Calculated properties

orthorhombic TlRhPaS3 (space group Cmcm); r2SCAN meta-GGA; average volume per atom: 23.2 Å³ per atom
hexagonal InHf3N2 (space group P63/mmc); r2SCAN meta-GGA; real part of the dielectric constant at a wavelength of 633 nm: -2.9; imaginary relative permittivity (2nk) at 633 nm: 29
trigonal LiAcPt2Sn2 (space group P-3m1); r2SCAN meta-GGA; Ac 6d projected DOS at the Fermi level (states/eV per Ac atom): 0.75; Ac 5f projected DOS at the Fermi level (states/eV per Ac atom): 0.10; Pt 5d projected DOS at the Fermi level (states/eV per Pt atom): 0.28; Sn 5s projected DOS at the Fermi level (states/eV per Sn atom): 0.031; Sn 5p projected DOS at the Fermi level (states/eV per Sn atom): 0.67
hexagonal HfCu2Zn3 (space group P63/mmc); r2SCAN meta-GGA; modulus of rigidity (G): 49.9 GPa; Young's modulus: 132 GPa; lateral contraction ratio ν: 0.33; ρ_calc: 9.63 g cm⁻³; incompressibility K: 126 GPa; universal elastic anisotropy (A_U): 0.01
hexagonal ordered Cs0.5Rb0.5YS2 (space group P-6m2); r2SCAN+rVV10; average volume per atom: 27.8 Å³ per atom
cubic Cs2KRhF6 (space group Fm-3m); r2SCAN meta-GGA; C11: 84.1 GPa; C12: 19.1 GPa; C44: 13.8 GPa
rhombohedral Y2Rh3Ga (space group R-3m); r2SCAN meta-GGA; formation enthalpy: -0.90 eV/atom
tetragonal UOs2Si2 (space group I4/mmm); r2SCAN meta-GGA; magnitude of the spin contribution to the uranium magnetic moment in the presence of SOC: 1.94 μB
orthorhombic Cs2BaInBi2 (space group Pmc21); r2SCAN+rVV10; formation enthalpy: -0.69 eV/atom
monoclinic K2LiUSe4 (space group P2/m); r2SCAN+rVV10; mean atoms-in-molecules (AIM) basin volume for K: 21.3 Å³; mean atoms-in-molecules (AIM) basin volume for Li: 4.2 Å³; mean atoms-in-molecules (AIM) basin volume for U: 20.0 Å³; mean atoms-in-molecules (AIM) basin volume for Se: 38.4 Å³
monoclinic K2Np2VS6 (space group C2/m); r2SCAN+rVV10; unsigned quadrupole coupling constant (QCC) of V: 2.56 MHz; highest NQR transition frequency for V: 0.544 MHz
SrRhBi (space group Pnma); r2SCAN+rVV10; Sr-site V_zz: 1.75 ×10²¹ V/m²; strontium electric field gradient (EFG) asymmetry parameter: 0.16; unsigned quadrupole coupling constant (QCC) of Sr: 12.9 MHz; highest NQR transition frequency for Sr: 2.14 MHz; Rh-site V_zz: 6.23 ×10²¹ V/m²; rhodium electric field gradient (EFG) asymmetry parameter: 0.17
tetragonal Ru2IrGa4 (space group I4/mmm); r2SCAN meta-GGA; mean atoms-in-molecules (AIM) basin volume for Ru: 17.6 Å³; mean atoms-in-molecules (AIM) basin volume for Ir: 19.6 Å³; mean atoms-in-molecules (AIM) basin volume for Ga: 12.5 Å³
monoclinic TlIn2I3 (space group P21/m); r2SCAN+rVV10; average volume per atom: 36.9 Å³ per atom
Co3NbO8 (space group P1); r2SCAN+U; average volume per atom: 10.4 Å³ per atom
orthorhombic AsPS3 (space group Ima2); r2SCAN+rVV10; energy separation between the two highest valence bands: 0.20 eV